According to r2SCAN+rVV10, an isolated slab of 12 cation layers cleaved from bulk α-Al2O3 (corundum, R-3c) along the (10-10) plane (planes indexed using lattice constants 4.8, 4.8, 13.0 Å, after adsorption of 2 H2O on each face of the 62 Å² cell) (remark: not checked against measurements) has an out-of-plane distance between metal-ion layers 1 and 2, numbered from each free surface and averaged over the two of 1.353 Å, an out-of-plane distance between metal-ion layers 2 and 3, numbered from each free surface and averaged over the two of 1.411 Å, an out-of-plane distance between metal-ion layers 3 and 4, numbered from each free surface and averaged over the two of 1.360 Å, an out-of-plane distance between metal-ion layers 4 and 5, numbered from each free surface and averaged over the two of 1.375 Å, an out-of-plane distance between metal-ion layers 5 and 6, numbered from each free surface and averaged over the two of 1.369 Å and an out-of-plane distance between metal-ion layers 6 and 7, numbered from each free surface and averaged over the two of 1.374 Å.
According to r2SCAN+rVV10, a short-circuited Ru(0001)/Hf0.5Zr0.5O2(111)/Ru(0001) capacitor with a polar Pca2_1 film (6 cation planes thick, ordered alloy, hcp Ru strained to fit the film, abrupt single-domain model, polarization counted from cubic fluorite, with W in place of all the outermost cations and 1 O added for each outermost cation at its top interface, polarized toward the top interface, at the interface that the polarization points away from) (remark: not checked against measurements; the film became distorted at an interface) has an areal density of contacts between oxygen in the film and ruthenium in the electrode of 11.0 per nm², a minimum O(film)–Ru(electrode) interatomic distance d_min of 1.99 Å, an average O(film)–Ru(electrode) bond length of 2.19 Å, an areal density of contacts between zirconium in the film and ruthenium in the electrode of 17.7 per nm², a minimum Zr(film)–Ru(electrode) interatomic distance d_min of 2.92 Å and an average Zr(film)–Ru(electrode) bond length of 3.42 Å.
According to HSE06 hybrid DFT, H_i-F_O in cubic Sc2O3 (space group Ia-3, No. 206) (ground-state configuration in each charge state) (remark: not checked against measurements) has a lowest principal value of the force dipole tensor at defect charge q = 0 (positive when it dilates the crystal) of 3.6 eV, a middle principal value of the elastic dipole tensor P_ij at q = 0 (positive = expands the crystal) of 4.8 eV and a largest eigenvalue of the defect force-dipole tensor at charge 0 (positive when the defect expands the lattice) of 6.5 eV.
According to r2SCAN with HSE06 band edges, a S_O center in beta-Ga2O3 (Wyckoff letter i, multiplicity 4, bonded to 3 Ga, mean bond length 1.91 Å) (remark: the host's gap may be too narrow) has a (2+/0) level relative to the valence band maximum of 1.47 eV and a (2+/0) level's depth below the conduction band minimum of 2.73 eV.
At the optB88-vdW//rev-vdW-DF2 level, the decomposition of surface-bound MoO2Br2 to surface-bound MoO2Br and bromine adatom on Mo(321) (remark: the same calculation in rev-vdW-DF2 missed its lab check; it probably has a faster way to split; only an estimate, as no saddle converged) shows a forward barrier E_a,fwd, referenced to the adsorbed reactant of 0.13 eV and an apparent activation energy relative to the gas-phase reactant of -6.25 eV.
According to r2SCAN+rVV10//rev-vdW-DF2, N adlayer on the Si-terminated NiSi2(111) surface (1.15 nm² of surface per periodic cell) (remark: not checked against measurements; the surface itself rearranges; at best metastable in rev-vdW-DF2; lies above a mixture of thinner and denser layers in rev-vdW-DF2; may be far too high, as forms that rebuild the surface were set aside) has an average formation energy per adsorbate with respect to N2 gas, 5.2 adsorbates/nm² of 0.26 eV.
At the r2SCAN-D4/SMD//B3LYP-D4 level, the aqueous cleavage of the Ge-O bond of GeH2(GeH3)-OH (a cluster model of germanium) by F⁻ (1 M etchant, 3 more waters treated explicitly, associative channel) (remark: this method missed its lab check; rough, as its top isn't a saddle) shows a free energy of activation ΔG_act (25 °C, max. rise from reactants or any prior minimum) of 75.1 kJ/mol and a lg(k/s⁻¹) per bond from Eyring theory at 25 °C and c(etchant) = 1 mol/L of -0.4.
At the B3LYP-D4/C-PCM with no outer waters level, aqueous [NiCl(H2O)5]⁺ (octahedral, triplet) shows a maximum harmonic frequency ω_max of 3824 cm⁻¹.
According to B3LYP-D4/C-PCM, the intermediate in the aqueous oxidation of the Si-Si bond of SiF-Si at a corner of a ten-atom cage cut from silicon and capped with H, as on a (111) face (a cluster model of silicon) by peracetic acid (3 further explicit waters, etchant at 1 mol/L, multistep oxidation; at this point: adduct) has a r(Si–Si_leaving) of 2.435 Å, a length of the new Si-O bond of 2.041 Å and a new bond–leaving group bond angle of 168 °.
At the PBE0-D3(BJ)//ωB97X-D3(BJ) level, gaseous IrOCl (name: chlorooxoiridium) (remark: not checked against measurements) shows a vertical ionisation energy (VIE) of 10.05 eV, an IE_ad of 9.97 eV and an EA_vert of 2.43 eV.
According to PBEsol on rescaled r2SCAN geometries, an unsupported (10-10) film with a thickness of 1.77 nm, made of WC (space group P-6m2, No. 187) (asymmetric slab of 14 atomic layers, C-terminated top surface, T = 300 K, transport along [1-210]) (remark: not checked against measurements; functionals differ widely on its moments) has a ballistic conductance per width G/W at -0.2 eV relative to the Fermi level of 16.3 G₀/nm, a ballistic conductance per width G/W at -0.1 eV relative to the Fermi level of 15.6 G₀/nm, a ballistic conductance per width G/W at +0.1 eV relative to the Fermi level of 11.8 G₀/nm and a ballistic conductance per width G/W at +0.2 eV relative to the Fermi level of 10.1 G₀/nm.
According to HISS, a C dangling bond (backed by three Si) with added F near the interface of SiO2 on 4H-SiC(11-20) (0.9 Å into the 4H-SiC from interface 1) (remark: one site in one model; the site was built around H, so may be tight; a lower structure may be missing; not checked against measurements) has an energy required to remove the F atom to a free neutral atom at fixed defect charge 0 of 3.61 eV, an E_bind relative to an isolated F atom (Fermi energy at the 4H-SiC VBM, positive for exothermic binding) of 3.61 eV, an energy released on binding a free F atom with the Fermi level in the middle of the 4H-SiC band gap of 3.61 eV and a binding energy with respect to free atomic fluorine for a Fermi level at the 4H-SiC conduction-band edge (positive means favourable) of 2.27 eV.